When zirconium replacing indium next to magnesium replacing indium (ZrIn–MgIn) in bixbyite In<sub>2</sub>O<sub>3</sub> (charge +1, spin 1/2, on the In site with 6 O at a mean 2.18 Å and the In site with 6 O at a mean 2.19 Å, about C1 symmetry, nucleus: In with 5 O at 2.09 to 2.19 Å, 2.58 Å from the atom with the most spin) is calculated with DD-PBE0 on HSE06 geometries, the ¹¹⁵In nuclear quadrupole coupling constant is 146 MHz and the N↑ − N↓ in the atom's Voronoi cell is -0.005 electrons.

When F on N's site next to In on Ga's site in wurtzite GaN (space group P63mc) (charge +1, spin 1/2, about Cs symmetry, nucleus: In with 3 N at 2.12 Å, part of the defect and with the most spin) is calculated with HSE06 (remark: this charge is never the stable one), the ¹¹⁵In nuclear quadrupole coupling constant is 227 MHz, the EFG asymmetry (V<sub>xx</sub> − V<sub>yy</sub>)/V<sub>zz</sub> is 0.01, the N↑ − N↓ in the atom's Voronoi cell is 0.322 electrons, the atomic s spin population ρ<sub>s</sub> (PAW sphere) is 0.118 electrons, the spin-up minus spin-down p occupation in the atom's PAW sphere is 0.114 electrons and the d-orbital spin population in the atom's PAW sphere is -0.001 electrons.